{"compound": "clean TiN(100) surface", "system": "reaction PhNMe2 → C8H10N* + H* (by C-H scission, with the H going to the surface's N; PhNMe2 = N,N-dimethylaniline), lateral cell area: 1.16 nm²", "method": "r2SCAN+rVV10", "d_TS(H–N) of the bond formed in the reaction [Å]": 1.26, "d_TS(C–H) of the bond cleaved in the reaction [Å]": 1.56, "minimum possible magnitude of the transition state's imaginary frequency [cm-1]": 1251}
{"compound": "OH-terminated amorphous SiO2 (4.1 OH nm⁻²)", "system": "reaction O-H* + SiH3(NSi2H6) → O-SiH3* + disilazane, lateral cell area: 1.45 nm²", "method": "r2SCAN+rVV10", "remark": "one patch of a glass that a learned potential made; the slab has a lower form", "d_TS(H–N) of the bond formed in the reaction [Å]": 1.04, "d_TS(Si–O) of the bond formed in the reaction [Å]": 2.31, "d_TS(H–O) of the bond formed in the reaction [Å]": 1.17, "O-H interatomic distance at the TS geometry (shorter of two bonds broken in the reaction) [Å]": 1.22, "longer of the two scissile O–H bond lengths in the TS geometry [Å]": 1.85, "d_TS(Si–N) of the bond cleaved in the reaction [Å]": 1.86}
{"compound": "Si-H/NH-terminated β-Si3N4(0001) (6.0 and 6.0 nm⁻², respectively)", "system": "reaction Si-H* + SiMe3(NMe2) → Si-SiMe3* + HNMe2 (SiMe3(NMe2) = (dimethylamino)trimethylsilane), lateral cell area: 1.50 nm²", "method": "r2SCAN+rVV10", "d_TS(H–N) of the bond formed in the reaction [Å]": 1.04, "Si-Si separation at the saddle point (bond formed in the reaction) [Å]": 3.20, "d_TS(Si–H) of the bond cleaved in the reaction [Å]": 2.52, "minimum possible magnitude of the transition state's imaginary frequency [cm-1]": 45}
{"compound": "hydroxylated m-HfO2(-111), OH_t = 2.3 nm⁻² and OH_br = 2.3 nm⁻² (t = terminal, br = bridging)", "system": "reaction O-H* + SiMe3(NMe2) → O-SiMe3* + HNMe2 (first ligand exchange), 1.31 nm² slab cell", "method": "r2SCAN+rVV10", "remark": "other bonds change too", "transition-state interatomic distance of the H–N bond made in the reaction [Å]": 1.04, "transition-state interatomic distance of the Si–O bond made in the reaction [Å]": 2.23, "TS bond length of the O–H bond that is cleaved [Å]": 2.18, "TS bond length of the Si–N bond that is cleaved [Å]": 1.90, "lower bound on the imaginary mode frequency at the first-order saddle point [cm-1]": 70}